{"formula": "SrNb2V2O11", "sg": "No. 8", "case": "O vacancy (Vac_O), 4b site (0.47, 0.26, 0.74), under growth conditions most favorable to the defect", "xc": "r2SCAN with HSE06 band edges", "remark": "further charges may be stable; By its imaginary polar vibration the perfect crystal would distort at 0 K, and these numbers are for the undistorted form", "formation energy with Fermi level in mid gap [eV]": -1.15}